HSE06 predicts that K2ThO3 (C2/m) has a computed min. direct gap of 5.27 eV, a computed energy gap including spin-orbit interaction of 5.06 eV and a computed min. direct gap (incl. SOC) of 5.06 eV.